DFT results

HSE06 run on N substituting for O near the a-Al2O3/a-InGa3Zn2O8 interface, 5.2 Å into the amorphous Al2O3 from interface 1, at a site bonded to 4 Al (remark: one site in one model; a metastable level; includes a wider rearrangement of the stack; not converged with the cell's size; this method missed its lab check; includes rebonding) finished: vertical level above valence band of amorphous InGa3Zn2O8 (charge +2 to +1) = 3.65 eV, relaxation energy after the vertical transition (charge +2 to +1) = 1.98 eV, mass-weighted displacement ΔQ between the charge states (+2/+1) = 11.0 amu^½ Å